Computed values

crystal	symmetry	theory	ρ_calc [g/cm3]	mean nearest-neighbour (NN) spacing [Å]	lattice parameter a [Å]	c [Å]	mean Ti-site bond distance (CN = 4) [Å]
TiSiC2	R3m	PBE	3.505	1.939	3.192	16.11	2.026